Computed values

bare TiN(100), surface Ti atom (bonded to 5 N, and to I of the adsorbate; 0.1 Å below the adsorbate-free surface's top heavy atom) beside intact adsorbed EtI, coverage 0.86 per nm² | RPBE ΔSCF on r²SCAN+rVV10 geometries (remark: its lab check passed, but had no case like this; its calibration, in a metal, may not carry over) | core-level Ti 2p3/2 binding energy (from the Fermi level, calibrated to one measured line) 454.82 eV